HSE06-D3(BJ)//r²SCAN+rVV10 predicts that the reaction O-H* + MoCl5 → O-MoCl4* + HCl at a full inhibitor layer of methanesulfonic acid (bound by MeSO3H + OH* → CH3SO3* + H2O; 3.4 per nm²), less one molecule per cell, on amorphous SiO2 with 4.1 OH per nm² (1.45 nm² cell) (remark: not checked against measurements; one patch of a glass that a learned potential made; the slab has a lower form) has an adsorbed-product state energy with respect to the isolated reactants of 0.60 eV.